DFT results

r²SCAN run on N_O defect near the interface between amorphous SiO2 and the amorphous InGaZnO4 beneath it, z = 5.5 Å into a-SiO2 (z = 0 at interface 1), bonding neighbors: 2 Si (remark: one site in one model; shallow levels aren't counted; a charge that is stable in HSE06 wasn't tried in r2SCAN) finished: equilibrium charge state for E_F = E_VBM of a-InGaZnO4 = 2 e, q(E_F = E_CBM), a-InGaZnO4 = 0.00 e